Crystal	Symmetry	System	Theory	Remark	Result
bare W(110) slab	-	reaction Mo(NtBu)2(NMe2)2 → Mo(NtBu)2(NMe2)* + NMe2* (Mo(NtBu)2(NMe2)2 = bis(tert-butylimido)bis(dimethylamido)molybdenum) at a full inhibitor layer of trimethoxy(propyl)silane (bound by Si(nPr)(OMe)3 → SiC5H13O2* + CH2O* + ½ H2; 2.0 per nm²), 1.48 nm² slab cell, gas phase at 10 Pa	transition-state theory on optB88-vdW//r2SCAN+rVV10	not checked against measurements; the inhibitors move aside, over an unknown barrier; with estimated vibrations	activation energy of the reaction from the adsorbed state, from the local Arrhenius slope at 250 °C 3.37 eV; log10 of the forward rate constant from the adsorbed state (s⁻¹) at 250 °C -23.2; log10 of the reactive uptake coefficient at 250 °C -32.7
Cu	Fm-3m	slip by 1/2[1-10] on (111)	RPBE on r2SCAN geometries	not checked against measurements	γ$_{usf}$ with in-plane atomic positions held fixed and relaxation along the plane normal 464 mJ/m²
Mg-doped monoclinic Hf$_{0.5}$Zr$_{0.5}$O$_{2}$ (P21/c) with Mg on 3.12% of cation sites and charge-compensating vacancies on 1.56% of O sites	-	lattice-matched to the polar phase's (111) plane under +1% biaxial strain, own minimum-energy orientation, cation disorder from a single Zr$_{16}$Hf$_{15}$MgO$_{63}$ SQS	r2SCAN+rVV10	not checked against measurements	calculated bandgap energy (counting any defect levels) 4.13 eV
4H-SiC	P63mc	B on Si's site next to B on Si's site, 4H polytype, charge -1, spin 1/2, on the hexagonal site of Si and the hexagonal site of Si, about C1 symmetry, nucleus: B with 3 C at 1.65 to 1.66 Å, part of the defect, 2.5 Å from the atom with the most spin	DD-PBE0 on HSE06 geometries	-	isotropic hyperfine parameter a for ¹¹B -2.24 MHz; ¹¹B anisotropic hyperfine constant b (A∥ = a + 2b) 3.18 MHz; C$_{Q}$(¹¹B) 3.72 MHz; Voronoi spin population of the atom 0.047 electrons
2-atom Bi cluster on single-layer hexagonal BN	-	most stable structure located, not reacted with the substrate	DFT-PBEsol	the same calculation in r2SCAN+rVV10 missed its lab check	energy released per atom when isolated adatoms aggregate into the cluster (positive if exothermic) 1.54 eV; ΔE for detaching one adatom to infinite separation on the surface 3.08 eV; E$_{b}$ = (E$_{slab}$ + n E$_{atom}$ − E$_{cluster}$/slab)/n 1.59 eV
Co monomer on a monolayer of Ag strained pseudomorphically to Mo(110)	-	-	r2SCAN+rVV10	this method missed its lab check on metal adatoms; the clean slab's structure differs between functionals; the added element's arrangement is assumed	E$_{b}$ of the adatom relative to the free atom (negative = bound) -2.909 eV
methylated amorphous SiO$_{2}$ with 2.8 × 10¹⁴ Si-CH$_{3}$/cm² and 1.4 × 10¹⁴ OH/cm² (SiOCH model)	-	reaction O-H* + RuCpEt(CO)2 → O-RuEt(CO)2* + CpH (RuCpEt(CO)2 = dicarbonyl(cyclopentadienyl)(ethyl)ruthenium), simulation cell cross-section 1.45 nm²	r2SCAN+rVV10	not checked against measurements; one patch of a glass that a learned potential made; the slab may have a lower form	ΔE$_{r}$ for forming the adsorbed products from the non-interacting reactants 0.19 eV; net reaction energy with reactants and products at infinite separation 1.24 eV; product desorption energy 1.05 eV
gas-phase silyl group transfer between WF$_{6}$ and SiH$_{2}$Cl$_{2}$ producing W(SiHCl$_{2}$)F$_{5}$ and HF	-	-	PW6B95-D3(BJ)//ωB97X-D3(BJ)	not checked against measurements	H(TS) − H(separated reactants) at 298 K on the singlet (S = 0) surface 202.6 kJ/mol
gaseous VO2Br⁺	-	doublet, cation of: bromodioxovanadium	ωB97X-D3(BJ)	-	V–O distance (center to ligand) 1.543 Å; d(V–Br) 2.506 Å; Br-V-O bond angle 104 °; ∠O–V–O 107 °
t-ZrO$_{2}$ (001) slab in vacuum (P42/nmc, 6 cation layers)	-	-3% biaxially strained bare slab, indexed to a 3.6 × 3.6 × 5.2 Å cell	HSE06 on r2SCAN+rVV10 geometries	not checked against measurements; the k-mesh can miss a band edge	bulk-referenced electron affinity (average of the two surfaces) 2.93 eV
amorphous InGaZnO$_{4}$ (a-InGaZnO$_{4}$)	-	O atom (bonded to 2 In and 2 Zn; to 2 In and 1 Zn without the defect; 3.94 Å from the defect) at an O vacancy (charge +2; the missing O was bonded to 1 In, 1 Ga and 1 Zn; nearest metals Zn at 2.0 Å, Ga at 2.3 Å, In at 2.5 Å, Ga at 3.1 Å and Ga at 3.3 Å)	LAK on r2SCAN geometries	such values missed their lab check; a learned potential made the glass	C_Q (e²qQ/h) of ¹⁷O -2.04 MHz
the gas-phase abstraction MoI4 + SiH3 → MoI3 + SiH3I	-	-	CCSD(T)//ωB97X-D3(BJ)	the same calculation in ωB97M-V missed its lab check on transition metals' reaction enthalpies	enthalpy of reaction at 298 K -85.6 kJ/mol